Formula; Symmetry; System; Functional; Remark; Highest optical phonon frequency at Γ [cm-1]
Zn3TeS2; I212121, no. 24; +3% (001) biaxial strain; r2SCAN meta-GGA; without LO-TO splitting; 304
SnBi4S7; P-3m1, no. 164; uniaxially strained by +1.2% along [11-20]; rVV10; without LO-TO splitting; 246
Al4AsSbBi2; P2/m, no. 10; at 2 GPa; DFT-LDA; without LO-TO splitting; 284
Al4Te4BrClI2; P1, no. 1; -; rVV10; without LO-TO splitting; 481
Ca3ZnO4; Cmmm, no. 65; uniaxially strained by -2.4% along [001]; r2SCAN+D3(BJ)-ATM; without LO-TO splitting; 541
orthorhombic germanium monosulfide; -; shear strain of +1.5% between the [010] and [100] directions; r2SCAN+rVV10; without LO-TO splitting; 338
Bi3Sb2Te; P-3m1; -; PET-OMat-S (machine-learned potential); "doubtful: it relaxed to a cell whose proportions differ from the given one's by over 8%; without LO-TO splitting"; 123
Sr2SnO2SeS; Cm, no. 8; -; r2SCAN meta-GGA; without LO-TO splitting; 596
Mg3Pd6Ag2Au; C2/m, no. 12; +0.8% (001) biaxial strain; r2SCAN meta-GGA; without LO-TO splitting; 243
Ag2GaTlO4; P-3m1, no. 164; -; PET-MAD-S 1.6 (machine-learned potential); without LO-TO splitting; 634
Cs2SnHgCl6; R-3, no. 148; -; DFT (PBEsol); without LO-TO splitting; 226
Ca2Cu4Te3Se; Cm, no. 8; at 1.5 GPa; DFT (PBEsol); without LO-TO splitting; 215